When the elementary step HCHO* → CH2* + O* on PF3-covered Mo(110) with 3.6 preadsorbed PF3 per nm² (1.12 nm² cell) is calculated with harmonic transition-state theory on RPBE//rev-vdW-DF2 (remark: any barrier to entering the layer is left out), the log10 of the reaction probability per collision from the gas (300 °C, if the layer doesn't block it) is 0.0.
We ran harmonic transition-state theory on optB88-vdW//rev-vdW-DF2 on *CH3CH2I → *CH2CH2I + *H on Rh(111) predosed with fluorine to 9.9 atoms nm⁻² (1.01 nm² cell) (remark: the same calculation in rev-vdW-DF2 missed its lab check on clean surfaces' barriers; the barrier may be too high, as the path starts above the reactants' lowest state; any barrier to entering the layer is left out) and found that its log10 of the reaction probability per collision from the gas (300 °C, if the layer doesn't block it) is 0.0.